{"formula": "silicon on the carbon site near the interface of nitrided SiO2 on 4H-SiC(11-20)", "case": "at a depth of 6.8 Å in the 4H-SiC from interface 2, site bound to 4 Si", "xc": "HSE06", "remark": "one site in one model; this method missed its lab check", "transition level above valence band of 4H-SiC (+1/0) [eV]": 0.30, "transition level below conduction band of 4H-SiC (+1/0) [eV]": 2.83, "transition level above valence band of amorphous SiO2 (+1/0) [eV]": 2.90, "transition level below conduction band of amorphous SiO2 (+1/0) [eV]": 4.58}